Compound  Space group  Theory  Result
ordered Si0.5Ge0.5  No. 44  PBEsol  highest zone-centre vibration of the computed cell 465.4 cm⁻¹
Rh2AuZn3  No. 65  r2SCAN  volume 13.9 Å³/atom